Calculated properties

Task: estimate the r2SCAN+rVV10 result for perovskite SrHfO3 with 1 La for Sr and 1 Na for Sr in 8 formula units (lowest arrangement found, stress-free, space group Pm, pseudocubic axes a ≤ b ≤ c) (remark: this method missed its lab check; its force constants are noisier than usual).
Answer: frequency of the a-polarised soft phonon 134 cm^-1, soft-mode frequency along the b axis 205 cm^-1, soft-mode wavenumber along c 205 cm^-1, Δε_soft/ε_ion along a 0.13, fraction of the b-axis ionic permittivity due to the soft mode 0.12 and soft-mode fraction of the ionic dielectric tensor component ε_ion,cc 0.10

Q: What does rev-vdW-DF2 give for the band of the rock of CH3 bonded to N (the 2nd highest in wavenumber of 3 such; one mode per cell) at the reacting site after the step SiMe3(NMe2) → SiMe3* + NMe2* on adsorbate-free Si(100) with tilted dimers in a p(2×2) arrangement (slab model with a cell area of 1.2 nm²) (remark: not checked against measurements; the product may have lower forms)?
A: The infrared intensity per cell for polarization perpendicular to the surface is 2.4 km/mol.

Task: estimate the ωB97X-D3(BJ) result for the reactant complex of the gas-phase protolysis Ir(acac)(cod) + HCOOH → Ir(HCOO)(cod) + Hacac (singlet; Hacac: acetylacetone (enol), acac: acetylacetonate, cod: 1,5-cyclooctadiene).
Answer: entropy relative to the separated reactants at 298 K and 1 bar -158.6 J/(mol K) and sum of Hirshfeld atomic charges Σq over the fragment from reactant 1 0.10 e

Q: What does r2SCAN on r2SCAN+rVV10 geometries give for a surface Si atom (bonded to 4 O, and to N of the adsorbate; 3.0 Å below the adsorbate-free surface's top heavy atom) beside intact adsorbed (3-aminopropyl)triethoxysilane on F/a-SiO2 at 4.1 F atoms nm⁻² (surface concentration Γ = 0.69 nm⁻²) (remark: one small patch, and a learned potential made the glass; the surface is metastable, as it has a lower form)?
A: The atoms-in-molecules (AIM) charge on Si in the ground state is 3.22 e and the Bader charge of Si with the core hole (hole charge included) is 3.34 e.

Task: estimate the HSE06 ΔSCF on r2SCAN+rVV10 geometries result for an F atom (in F5W; bonded to W; F-W 1.86 Å; one of 4 alike) of the adsorbed product of the step S-H* + WF6 → S-WF5* + HF on zinc-blende ZnS(110) with mixed molecular and dissociated H2S, one per top Zn, one third as SH and H (surface concentration Γ = 0.82 nm⁻²) (remark: its lab check passed, but had no case like this; the surface is metastable, as it has a lower form; the product may have lower forms; less sure, as electrons probably drifted into a level that the hole pulls down).
Answer: E_B(F 1s) (adsorbate-free surface E_vac = 0, calibrated to one experimental line) 690.04 eV

Q: What does HSE06 at r2SCAN's lattice give for N on O's site next to Si on Al's site in theta-Al2O3 in C2/m (charge +1, at a 3-fold site of O, C1 symmetry)?
A: The average Si–O bond length over 3 bonds to the defect Si is 1.648 Å and the length of the defect's N-Si bond is 1.720 Å.

Task: estimate the r2SCAN+rVV10 result for a Si atom (bonded to 4 O) of intact adsorbed Si(OEt)4 on p(2×1)-O/Mo(110) (0.5 ML, threefold hollow) (surface concentration Γ = 0.89 nm⁻²) (remark: at best metastable, as a reacted form is lower).
Answer: min. Si-O bond distance 1.61 Å, max. Si-O bond distance 1.67 Å and height relative to the topmost heavy atom of the surface before adsorption 2.3 Å

Q: What does RPBE//rev-vdW-DF2 give for CH3C(CH3)NCCH2(ads) → CH3CCH3(ads) + CH2CN(ads) on NiSi(010) (Ni–Si termination, axis order b < a < c)?
A: The activation energy (E_a) relative to the adsorbed reactant state is 1.23 eV.

Q: What does HSE06 give for a Ga DB (N_3 back-bonds) with added F, Si3N4 on polar GaN, near-interface (0.6 Å into the GaN from its (0001) gallium-face interface with Si3N4 (interface 1)) (remark: one site in one model; shallow levels aren't counted; a lower structure may be missing)?
A: The lowest-energy charge state over the entire GaN bandgap is 0.00 e.

Task: estimate the DD-PBE0 on HSE06 geometries result for Hf on La's site next to a vacancy of La in hexagonal La2O3 in P-3m1 (charge +1, spin 1/2, about C1 symmetry, nucleus: La with 7 O at 2.26 to 2.81 Å, 3.35 Å from the atom with the most spin) (remark: a lower, rearranged state exists).
Answer: integrated spin magnetization in the atom's Voronoi volume 0.005 electrons

Task: estimate the r2SCAN with HSE06 band edges result for a phosphorus-on-fluorine substitution in trigonal yttrium oxyfluoride (using elemental reference phases for the atomic chemical potentials) (remark: an unsure finite-size correction; not checked against measurements).
Answer: most stable charge state with the Fermi level at midgap 4 e

Task: estimate the PBE0-D3(BJ)/SMD//B3LYP-D4 with 12 explicit outer waters result for the aqueous equilibrium [MoO(OH)3(H2O)] + HSO4⁻ + H⁺ ⇌ [MoO(SO4)(OH)(H2O)3] (ligand, in any protonation state: sulfate) (remark: not checked against measurements, and ωB97M-V/SMD's mean absolute error on binding constants is 2.5 log units).
Answer: common logarithm of the reaction equilibrium constant at 25 °C 3.8

Q: What does one-shot HSE06 on r2SCAN+rVV10 orbitals and geometries give for a slab model of the antipolar orthorhombic Pbca HfO2 (001) surface (free-standing, 6 cation layers) (both faces clean, 1 O vacancy and 2 substitutional Gd (Hf site, mid-film) per 52 Å² cell, (hkl) in the 10.0 × 5.2 × 5.0 Å setting) (remark: not checked against measurements; the k-mesh can miss a band edge; 4f levels left out)?
A: The ionisation potential referenced to the higher of the two faces' vacuum levels is 7.83 eV, the IE (lower-E_vac face) is 6.68 eV, the electron affinity referenced to the higher of the slab's two vacuum levels is 2.99 eV, the χ (surface with lower E_vac) is 1.84 eV and the calculated band gap (counting any surface states) is 4.84 eV.

Q: What does r2SCAN-D4//ωB97X-D3(BJ) give for the gas-phase dissociative ionization e⁻ + ZrCl3(hmds) → ZrCl2(hmds)⁺ (rearranged) + Cl + 2 e⁻ (hmds: bis(trimethylsilyl)amido) (remark: not checked against measurements)?
A: The E_th (thermochemical, 0 K) is 10.58 eV.

Q: What does r²SCAN give for substitutional Cl on the O site in amorphous In-Ga-O (In:Ga = 3:1) (on a fourfold-coordinated O site with In neighbors at 2.15, 2.16, 2.17 and 2.21 Å in the defect-free host) (remark: a learned potential made the glass; not checked against measurements; one site in one model; one of its charges may have a lower form; includes a lasting rearrangement of the glass; in a larger cell the conduction band may take its electrons)?
A: The trap depth E_c − E_t (-1/+1) is -1.27 eV.

Task: estimate the HSE06 result for F on O's site next to Lu on Hf's site in monoclinic HfO2 in P21/c (charge -1, spin 1/2, on the O site with 3 Hf at a mean 2.08 Å, about C1 symmetry, nucleus: Hf with 7 O at 2.04 to 2.26 Å, 5.65 Å from the atom with the most spin) (remark: hardly checked against measurements for such a metal; the orbital term is left out, and may be large; the isotropic part lacks core polarization).
Answer: ¹⁷⁷Hf HFC principal value A_ii (lowest in magnitude) 16.8 MHz, intermediate-magnitude principal value of the ¹⁷⁷Hf hyperfine tensor 17.9 MHz and largest-magnitude principal value of the ¹⁷⁷Hf hyperfine tensor 18.4 MHz

Q: What does r²SCAN give for a (11-20) slab of Bi (bismuth) in R-3m (A7 structure, 15.9 Å slab, with a stepped cut in a cell of 7.85 × 8.69 Å at 108°, for the Bi atom 1.73 Å below the outermost atom) (remark: may depend on the slab's thickness)?
A: The Bader charge is -0.01 e and the d_min(Bi-Bi) is 3.012 Å.

Task: estimate the r²SCAN result for a hafnium-on-silicon substitution complexed with a hafnium-on-silicon substitution in beta-silicon nitride (charge state 0).
Answer: Bader partial charge q on one nitrogen atom lying 1.1 Å from the defect center -1.89 e, Bader partial charge q on one nitrogen atom lying 2.2 Å from the defect center -2.14 e, Bader partial charge q on one nitrogen atom lying 2.5 Å from the defect center -2.14 e, Bader partial charge q on one nitrogen atom lying 2.7 Å from the defect center -2.12 e, Bader partial charge q on one nitrogen atom lying 2.9 Å from the defect center -2.31 e and Bader partial charge q on one nitrogen atom lying 3.1 Å from the defect center -2.12 e

Task: estimate the r2SCAN+rVV10 result for a 5-atom Mn cluster on Ru(0001), with a quarter layer of O in hcp hollows (2×2) (unreacted with the surface) (remark: this method missed its lab check; a larger cell may hold a lower, longer shape; rests on an intact structure that is metastable against reacting with the surface; the slab's magnetism may be an artefact).
Answer: energy of the heaped or upright form relative to the flat-lying form 1.09 eV

Task: estimate the PBEsol on HSE06 geometries result for a titanium-on-aluminum substitution complexed with a lithium-on-aluminum substitution in wurtzite aluminum nitride (charge -2, spin 1/2, about Cs symmetry, nucleus: N with 2 Al at 1.82 Å, 1 Ti at 1.86 Å and 1 Li at 2.08 Å, 1.86 Å from the atom with the most spin).
Answer: isotropic hyperfine parameter A_iso of ¹⁴N -3.45 MHz, dipolar hyperfine coupling T of ¹⁴N (A∥ = A_iso + 2T) -0.55 MHz, quadrupolar coupling constant C_Q for nitrogen-14 -0.86 MHz and integrated spin magnetization in the atom's Voronoi volume -0.016 electrons

Task: estimate the r²SCAN result for α-Ga2O3 (R-3c) with Hf on 3.12% of the Ga sites (1.3×10²¹ cm⁻³) (periodic array of neutral dopants, at the undoped r2SCAN lattice, no spin-orbit coupling) (remark: the same calculation in HSE06 missed its lab check).
Answer: free-carrier optical mass for light polarised along c (rigid-band host, equal electron concentration) 0.454 m_e and basal-plane (⊥ c) electron conductivity mass of the pristine host under equivalent rigid-band n-type doping 0.431 m_e

Q: What does r2SCAN+rVV10 give for the ligand transfer F* + SiHCl(CH3)2 → H* + SiFCl(CH3)2, which hands H to a top In atom (originally bonded to 6 F) on InF3 (01-12) (in-plane supercell area: 1.17 nm2) (remark: this method missed its lab check on barriers; other bonds change too)?
A: The forward activation barrier from an intermediate state is 0.38 eV, the E_TS − E_separated reactants is -0.25 eV, the E_a,rev (from the adsorbed products) is 0.78 eV and the effective barrier including desorption, defined as the largest rise from any state to a later state is 0.92 eV.

Task: estimate the transition-state theory with Eckart tunneling on PBE0-D3(BJ)//ωB97X-D3(BJ) result for the gas-phase ligand-exchange reaction RhF6 + SiH3N(CH3)2 → Rh(N(CH3)2)F5 + SiH3F (remark: not checked against measurements; in ωB97M-V at 300 °C it's limited by collisions, so only an upper bound; needs a change of spin, so may be far slower; overstated, as the saddle lies below the reactants; a path in another spin may be far faster).
Answer: log₁₀ k_∞(100 °C) on the quartet PES (k_∞ in cm³ molecule⁻¹ s⁻¹) -9.5, log₁₀ k_∞(200 °C) on the quartet PES (k_∞ in cm³ molecule⁻¹ s⁻¹) -9.5, log₁₀ k_∞(300 °C) on the quartet PES (k_∞ in cm³ molecule⁻¹ s⁻¹) -9.4 and log₁₀ k_∞(400 °C) on the quartet PES (k_∞ in cm³ molecule⁻¹ s⁻¹) -9.4

Q: What does r2SCAN with a full core hole give for the mean spectrum of 64 random O atoms in non-crystalline In–Ga–Zn oxide with [In]:[Ga]:[Zn] = 1:3:6 (1 eV-broadened spectrum of the pristine material, energy-calibrated to the exp. ZnO peak) (remark: such values missed their lab check; a learned potential made the glass)?
A: The oxygen K-edge XAS onset (0.25 Mb cross-section threshold) is 532.19 eV, the spectral centroid E_c of the oxygen K-edge absorption in the range 528 to 548 eV is 538.59 eV and the energy of the sole O K-edge XANES peak is 534.8 eV.

Task: estimate the CCSD(T)//ωB97X-D3(BJ) result for the gas-phase dissociative electron attachment e⁻ + nacnac → CH3NC(CH3)CHC(CH3)NCH2⁻ + H (parent molecule: the neutral radical of the N,N'-dimethyl-2,4-pentanediiminato ligand) (remark: not checked against measurements).
Answer: E_th (thermochemical, 0 K) 1.61 eV

Q: What does RPBE//rev-vdW-DF2 give for the surface reaction of adsorbed NH3 with adsorbed O, giving adsorbed NH2 and OH, on the Al-terminated (110) face of D0₂₃-type ZrAl3 (remark: not checked against measurements)?
A: The ΔE of reaction with adsorbates at infinite separation is -0.44 eV.

Q: What does r2SCAN-D4//ωB97X-D3(BJ) give for the gas-phase reaction TaH3Br2 + H2 → TaH4Br + HBr (remark: the same calculation in ωB97M-V missed its lab check on transition metals' reaction enthalpies)?
A: The enthalpy of reaction at 298 K is 203.4 kJ/mol.

Task: estimate the r2SCAN with a full core hole result for an O atom (of a hydroxyl; neighbours In at 2.10 Å (which has 5 O), In at 2.27 Å (6 O); H at 0.981 Å; 0.98 Å from the defect) at interstitial H (charge +1; as a hydroxyl; nearest metals In at 2.6 Å, In at 2.6 Å, In at 2.6 Å, In at 2.7 Å and In at 2.8 Å) in amorphous In2O3 (a-In2O3) (remark: such values missed their lab check; a learned potential made the glass).
Answer: O K-edge absorption onset shift relative to the same atom without the defect 1.70 eV and ΔE_centroid (O K-edge XAS, relative to the same atom without the defect) 1.14 eV

Task: estimate the rev-vdW-DF2 result for an adlayer of NiCp on Al-terminated NiAl(100) (1.49 nm² cell).
Answer: electron work function at a surface coverage of 0.7 nm⁻² 3.84 eV, average Bader charge per adsorbate at a coverage of 0.7 nm⁻² -1.39 e, electron work function at a surface coverage of 1.3 nm⁻² 3.63 eV, average Bader charge per adsorbate at a coverage of 1.3 nm⁻² -1.39 e, electron work function at a surface coverage of 2.0 nm⁻² 3.51 eV and average Bader charge per adsorbate at a coverage of 2.0 nm⁻² -1.40 e

Task: estimate the LAK + Landauer transport result for C at the Σ3 (112) coherent twin (symmetric tilt about [1-10]) in bcc W (interstitial, 8.13 solute atoms/nm²) (remark: the same calculation in r2SCAN missed its lab check on pure metals' clean boundaries; may not be converged).
Answer: RA_doped − RA_clean 0.55 fΩ m², areal resistance 1.65 fΩ m², ⟨R⟩, average electron reflection probability 54.7 % and area-normalised Landauer conductance, G/A 0.3312 ×10¹⁵ S/m²

Task: estimate the rev-vdW-DF2 on r2SCAN+rVV10 geometries result for the reaction Si-O + H2S → Si-SH + H-O of one molecule with one Si-O bond in amorphous Si-O-C network in which 9% of the atoms are C and none are H (model stoichiometry Si42C10O64) (one bond chosen as representative, 1.63 Å long, coordination 4 O at the attacked Si and 2 Si at the leaving O, angle at that O 134°) (remark: the same calculation in r2SCAN+rVV10 missed its lab check on reaction energies; the glass is a bond-switching model).
Answer: reaction energy ΔE referenced to the isolated molecule and the bare glass, negative if favorable 1.53 eV

Q: What does RPBE ΔSCF on r2SCAN+rVV10 geometries give for a C atom (bonded to H, 2 C and Pt) of intact adsorbed Pt(MeCp)Me3 on clean Co(0001) (surface concentration Γ = 1.19 nm⁻²) (remark: its lab check passed, but had no case like this; at best metastable, as a reacted form is lower)?
A: The C 1s core-level binding energy relative to E_F (calibrated against one experimental peak) is 284.78 eV.